DFT results

Formula, Space group, System, Functional, Remark, Result
4H-SiC, -, "silicon-site iron, h configuration on the Si sublattice, M(q = -1) = 5 μ_B, M(q = -2) = 4 μ_B", r2SCAN, one charge would lose its carrier to a band; such values missed their lab check, "Franck–Condon shift dFC in charge state -1, from the geometry of charge state -2 0.22 eV; Huang-Rhys parameter for charge state -1, from the relaxed geometry of charge state -2 2.5; 1D effective phonon energy ħΩ, charge -1, -1/-2 CCD 77 meV; Franck–Condon shift dFC in charge state -2, from the geometry of charge state -1 0.22 eV; Huang-Rhys parameter for charge state -2, from the relaxed geometry of charge state -1 2.4; 1D effective phonon energy ħΩ, charge -2, -1/-2 CCD 77 meV"
β-Ga2O3, C2/m, "Zr on Ga's site next to a vacancy of O, on the Ga site with 6 O neighbours at a mean 2.00 Å and the O site with 3 Ga neighbours at a mean 1.87 Å, net spin 1 μB at charge +2 and 0 μB at charge +1, in a metastable form at charge +2", HSE06, one charge is never the lowest (negative U); the pair isn't bound at some charges; such values missed their lab check, "Franck–Condon shift dFC in charge state +2, from the geometry of charge state +1 1.28 eV; Huang-Rhys parameter for charge state +2, from the relaxed geometry of charge state +1 46; 1D effective phonon energy ħΩ, charge +2, +2/+1 CCD 23 meV; Franck–Condon shift dFC in charge state +1, from the geometry of charge state +2 1.46 eV; Huang-Rhys parameter for charge state +1, from the relaxed geometry of charge state +2 44; 1D effective phonon energy ħΩ, charge +1, +2/+1 CCD 29 meV"
wurtzite GaN, P6_3mc, "complex of nitrogen-site phosphorus and fluorine at an interstitial site, net magnetization 1 μB (q = +2), 0 μB (q = +1), metastable geometry for q = +1", HISS, it has rearranged away from the named sites; one charge is never the lowest (negative U); such values missed their lab check, "Franck–Condon shift dFC in charge state +2, from the geometry of charge state +1 0.83 eV; Huang-Rhys parameter for charge state +2, from the relaxed geometry of charge state +1 26; 1D effective phonon energy ħΩ, charge +2, +2/+1 CCD 28 meV; Franck–Condon shift dFC in charge state +1, from the geometry of charge state +2 0.68 eV; Huang-Rhys parameter for charge state +1, from the relaxed geometry of charge state +2 21; 1D effective phonon energy ħΩ, charge +1, +2/+1 CCD 27 meV"
rutile SnO2, P4_2/mnm, "tin-site technetium, spin magnetic moments of 2 and 3 μB in charge states +1 and 0, respectively", HISS, such values missed their lab check, "Franck–Condon shift dFC in charge state +1, from the geometry of charge state 0 0.94 eV; Huang-Rhys parameter for charge state +1, from the relaxed geometry of charge state 0 16; 1D effective phonon energy ħΩ, charge +1, +1/0 CCD 55 meV; Franck–Condon shift dFC in charge state 0, from the geometry of charge state +1 1.01 eV; Huang-Rhys parameter for charge state 0, from the relaxed geometry of charge state +1 17; 1D effective phonon energy ħΩ, charge 0, +1/0 CCD 55 meV"
low quartz (SiO2), -, "complex of oxygen-site sulfur and silicon-site zirconium, spin magnetic moments of 1 and 0 μB in charge states -1 and -2, respectively", r2SCAN, it has rearranged away from the named sites; from an extrapolated curve; such values missed their lab check, "Franck–Condon shift dFC in charge state -2, from the geometry of charge state -1 2.20 eV"
diamond cubic Si, Fd-3m, "complex of a platinum substitutional and a selenium substitutional, spin magnetic moments of 0 and 1 μB in charge states +2 and +1, respectively", r2SCAN, such values missed their lab check, "Franck–Condon shift dFC in charge state +2, from the geometry of charge state +1 0.11 eV; Huang-Rhys parameter for charge state +2, from the relaxed geometry of charge state +1 5.4; 1D effective phonon energy ħΩ, charge +2, +2/+1 CCD 20 meV; Franck–Condon shift dFC in charge state +1, from the geometry of charge state +2 0.08 eV; Huang-Rhys parameter for charge state +1, from the relaxed geometry of charge state +2 4.2; 1D effective phonon energy ħΩ, charge +1, +2/+1 CCD 19 meV"
rhombohedral LaAlO3, -, "aluminum-site cobalt, net magnetization 0 μB (q = 0), 1 μB (q = -1), metastable geometry for q = -1", HSE06, a lower electronic state was found; such values missed their lab check, "Franck–Condon shift dFC in charge state 0, from the geometry of charge state -1 1.29 eV; Huang-Rhys parameter for charge state 0, from the relaxed geometry of charge state -1 24; 1D effective phonon energy ħΩ, charge 0, 0/-1 CCD 48 meV; Franck–Condon shift dFC in charge state -1, from the geometry of charge state 0 1.35 eV; Huang-Rhys parameter for charge state -1, from the relaxed geometry of charge state 0 26; 1D effective phonon energy ħΩ, charge -1, 0/-1 CCD 48 meV"
c-In2O3, -, "indium-site iridium, In sublattice position coordinated by 6 O atoms, mean separation 2.18 Å, total spin magnetization 3 μB (charge state +3), 2 μB (charge state +2)", HSE06, such values missed their lab check, "Franck–Condon shift dFC in charge state +3, from the geometry of charge state +2 0.67 eV; Huang-Rhys parameter for charge state +3, from the relaxed geometry of charge state +2 16; 1D effective phonon energy ħΩ, charge +3, +3/+2 CCD 35 meV; Franck–Condon shift dFC in charge state +2, from the geometry of charge state +3 0.71 eV; Huang-Rhys parameter for charge state +2, from the relaxed geometry of charge state +3 16; 1D effective phonon energy ħΩ, charge +2, +3/+2 CCD 38 meV"
monoclinic ZrO2, P2_1/c, "zirconium-site iridium, spin magnetic moments of 2 and 1 μB in charge states +1 and 0, respectively", DD-r²SCAN, the spin is unsure; such values missed their lab check, "Franck–Condon shift dFC in charge state +1, from the geometry of charge state 0 0.86 eV; Huang-Rhys parameter for charge state +1, from the relaxed geometry of charge state 0 16; 1D effective phonon energy ħΩ, charge +1, +1/0 CCD 45 meV; Franck–Condon shift dFC in charge state 0, from the geometry of charge state +1 0.89 eV; Huang-Rhys parameter for charge state 0, from the relaxed geometry of charge state +1 18; 1D effective phonon energy ħΩ, charge 0, +1/0 CCD 43 meV"
wurtzite AlN, P63mc, "Li on Al's site, net spin 3 μB at charge +1 and 2 μB at charge 0, in a metastable form at charge 0", DD-r²SCAN, the spin is unsure; such values missed their lab check, "Franck–Condon shift dFC in charge state +1, from the geometry of charge state 0 0.80 eV; Huang-Rhys parameter for charge state +1, from the relaxed geometry of charge state 0 13; 1D effective phonon energy ħΩ, charge +1, +1/0 CCD 56 meV; Franck–Condon shift dFC in charge state 0, from the geometry of charge state +1 0.88 eV; Huang-Rhys parameter for charge state 0, from the relaxed geometry of charge state +1 13; 1D effective phonon energy ħΩ, charge 0, +1/0 CCD 62 meV"
β-Si3N4, P6_3/m, "complex of silicon-site magnesium and a silicon antisite on the nitrogen site, nitrogen site having 3 silicon neighbours, mean distance 1.73 Å, excess of spin-up over spin-down worth 1 μB at charge +2 and 0 μB at charge +1, charge +2 relaxed to a metastable form", HISS, such values missed their lab check, "Franck–Condon shift dFC in charge state +2, from the geometry of charge state +1 1.21 eV; Huang-Rhys parameter for charge state +2, from the relaxed geometry of charge state +1 19; 1D effective phonon energy ħΩ, charge +2, +2/+1 CCD 57 meV; Franck–Condon shift dFC in charge state +1, from the geometry of charge state +2 1.33 eV; Huang-Rhys parameter for charge state +1, from the relaxed geometry of charge state +2 23; 1D effective phonon energy ħΩ, charge +1, +2/+1 CCD 53 meV"
sapphire (Al2O3), -, "oxygen divacancy, spin magnetic moments of 1 and 0 μB in charge states +1 and 0, respectively", HISS, such values missed their lab check, "Franck–Condon shift dFC in charge state +1, from the geometry of charge state 0 1.25 eV; Huang-Rhys parameter for charge state +1, from the relaxed geometry of charge state 0 20; 1D effective phonon energy ħΩ, charge +1, +1/0 CCD 54 meV; Franck–Condon shift dFC in charge state 0, from the geometry of charge state +1 1.21 eV; Huang-Rhys parameter for charge state 0, from the relaxed geometry of charge state +1 19; 1D effective phonon energy ħΩ, charge 0, +1/0 CCD 52 meV"
zincblende GaAs, -, "gallium-site sodium, spin magnetic moments of 1 and 0 μB in charge states -1 and -2, respectively", DD-r²SCAN, from an extrapolated curve; such values missed their lab check, "Franck–Condon shift dFC in charge state -1, from the geometry of charge state -2 0.20 eV; Huang-Rhys parameter for charge state -1, from the relaxed geometry of charge state -2 19"
HfO2, Pca2_1, "hafnium-site tungsten, spin magnetic moments of 1 and 2 μB in charge states +1 and 0, respectively", HSE06, such values missed their lab check, "Franck–Condon shift dFC in charge state +1, from the geometry of charge state 0 0.94 eV; Huang-Rhys parameter for charge state +1, from the relaxed geometry of charge state 0 18; 1D effective phonon energy ħΩ, charge +1, +1/0 CCD 45 meV; Franck–Condon shift dFC in charge state 0, from the geometry of charge state +1 0.96 eV; Huang-Rhys parameter for charge state 0, from the relaxed geometry of charge state +1 19; 1D effective phonon energy ħΩ, charge 0, +1/0 CCD 44 meV"
rutile TiO2, P4_2/mnm, "titanium-site copper, spin magnetic moments of 3 and 2 μB in charge states 0 and -1, respectively", HISS, the same atoms are lower as another defect; depends on the cell's size; from an extrapolated curve; such values missed their lab check, "Franck–Condon shift dFC in charge state 0, from the geometry of charge state -1 1.47 eV; Huang-Rhys parameter for charge state 0, from the relaxed geometry of charge state -1 39"
cubic Y2O3, -, "oxygen-site nitrogen, spin magnetic moments of 0 and 1 μB in charge states +1 and 0, respectively", HISS, one charge is never the lowest (negative U); the spin is unsure; a lower electronic state was found; such values missed their lab check, "Franck–Condon shift dFC in charge state +1, from the geometry of charge state 0 2.18 eV; Franck–Condon shift dFC in charge state 0, from the geometry of charge state +1 4.74 eV"
zincblende CdTe, F-43m, "cadmium-site molybdenum, spin magnetic moments of 2 and 3 μB in charge states +2 and +1, respectively", DD-r²SCAN, such values missed their lab check, "Franck–Condon shift dFC in charge state +2, from the geometry of charge state +1 0.36 eV; Huang-Rhys parameter for charge state +2, from the relaxed geometry of charge state +1 42; 1D effective phonon energy ħΩ, charge +2, +2/+1 CCD 8 meV; Franck–Condon shift dFC in charge state +1, from the geometry of charge state +2 0.36 eV; Huang-Rhys parameter for charge state +1, from the relaxed geometry of charge state +2 39; 1D effective phonon energy ħΩ, charge +1, +2/+1 CCD 9 meV"
InGaZnO4, P2/m, "complex of gallium-site aluminum and fluorine at an interstitial site, ordered-cation model, N↑ − N↓ equivalent to 1 μB at q = 0 and 0 μB at q = -1", HISS, such values missed their lab check, "Franck–Condon shift dFC in charge state 0, from the geometry of charge state -1 1.37 eV; Huang-Rhys parameter for charge state 0, from the relaxed geometry of charge state -1 51; 1D effective phonon energy ħΩ, charge 0, 0/-1 CCD 23 meV; Franck–Condon shift dFC in charge state -1, from the geometry of charge state 0 1.56 eV; Huang-Rhys parameter for charge state -1, from the relaxed geometry of charge state 0 52; 1D effective phonon energy ħΩ, charge -1, 0/-1 CCD 27 meV"
tetragonal SrTiO3, I4/mcm, "titanium-site chromium, spin magnetic moments of 2 and 3 μB in charge states 0 and -1, respectively", HISS, depends on the cell's size; may include a distortion of the host itself; such values missed their lab check, "Franck–Condon shift dFC in charge state 0, from the geometry of charge state -1 1.16 eV; Huang-Rhys parameter for charge state 0, from the relaxed geometry of charge state -1 25; 1D effective phonon energy ħΩ, charge 0, 0/-1 CCD 40 meV; Franck–Condon shift dFC in charge state -1, from the geometry of charge state 0 1.34 eV; Huang-Rhys parameter for charge state -1, from the relaxed geometry of charge state 0 28; 1D effective phonon energy ħΩ, charge -1, 0/-1 CCD 41 meV"
C, Fd-3m, "B on C's site next to a vacancy of C, net spin 1 μB at charge 0 and 2 μB at charge -1", DD-r²SCAN, such values missed their lab check, "Franck–Condon shift dFC in charge state 0, from the geometry of charge state -1 0.17 eV; Huang-Rhys parameter for charge state 0, from the relaxed geometry of charge state -1 2.5; 1D effective phonon energy ħΩ, charge 0, 0/-1 CCD 69 meV; Franck–Condon shift dFC in charge state -1, from the geometry of charge state 0 0.17 eV; Huang-Rhys parameter for charge state -1, from the relaxed geometry of charge state 0 2.5; 1D effective phonon energy ħΩ, charge -1, 0/-1 CCD 68 meV"
cubic ZnS, -, "sulfur vacancy, spin magnetic moments of 0 and 1 μB in charge states 0 and -1, respectively", r2SCAN, such values missed their lab check, "Franck–Condon shift dFC in charge state 0, from the geometry of charge state -1 0.76 eV; Huang-Rhys parameter for charge state 0, from the relaxed geometry of charge state -1 55; 1D effective phonon energy ħΩ, charge 0, 0/-1 CCD 13 meV; 1D effective phonon energy ħΩ, charge -1, 0/-1 CCD 15 meV; emission bandwidth at 0 K for hole capture by a center of charge -1 0.25 eV"
MgO, Fm-3m, "magnesium-site osmium, spin magnetic moments of 1 and 0 μB in charge states +1 and 0, respectively", HSE06, such values missed their lab check, "Franck–Condon shift dFC in charge state +1, from the geometry of charge state 0 1.17 eV; Huang-Rhys parameter for charge state +1, from the relaxed geometry of charge state 0 14; 1D effective phonon energy ħΩ, charge +1, +1/0 CCD 78 meV; Franck–Condon shift dFC in charge state 0, from the geometry of charge state +1 1.20 eV; Huang-Rhys parameter for charge state 0, from the relaxed geometry of charge state +1 15; 1D effective phonon energy ħΩ, charge 0, +1/0 CCD 76 meV"
zircon-type HfSiO4, -, "hafnium-site cobalt, spin magnetic moments of 5 and 4 μB in charge states 0 and -1, respectively", HSE06, such values missed their lab check, "Franck–Condon shift dFC in charge state 0, from the geometry of charge state -1 0.84 eV; Huang-Rhys parameter for charge state 0, from the relaxed geometry of charge state -1 22; 1D effective phonon energy ħΩ, charge 0, 0/-1 CCD 28 meV; Franck–Condon shift dFC in charge state -1, from the geometry of charge state 0 1.27 eV; Huang-Rhys parameter for charge state -1, from the relaxed geometry of charge state 0 32; 1D effective phonon energy ħΩ, charge -1, 0/-1 CCD 34 meV"
A-type La2O3, -, "oxygen-site nitrogen, spin magnetic moments of 1 and 0 μB in charge states 0 and -1, respectively", DD-r²SCAN, such values missed their lab check, "Franck–Condon shift dFC in charge state 0, from the geometry of charge state -1 0.88 eV; Huang-Rhys parameter for charge state 0, from the relaxed geometry of charge state -1 28; 1D effective phonon energy ħΩ, charge 0, 0/-1 CCD 25 meV; Franck–Condon shift dFC in charge state -1, from the geometry of charge state 0 0.90 eV; Huang-Rhys parameter for charge state -1, from the relaxed geometry of charge state 0 28; 1D effective phonon energy ħΩ, charge -1, 0/-1 CCD 25 meV"
zinc-blende GaP, F-43m, "Hf on Ga's site, net spin 1 μB at charge 0 and 2 μB at charge -1", HSE06, such values missed their lab check, "Franck–Condon shift dFC in charge state 0, from the geometry of charge state -1 0.07 eV; Huang-Rhys parameter for charge state 0, from the relaxed geometry of charge state -1 2.8; 1D effective phonon energy ħΩ, charge 0, 0/-1 CCD 19 meV; Franck–Condon shift dFC in charge state -1, from the geometry of charge state 0 0.07 eV; Huang-Rhys parameter for charge state -1, from the relaxed geometry of charge state 0 2.8; 1D effective phonon energy ħΩ, charge -1, 0/-1 CCD 19 meV"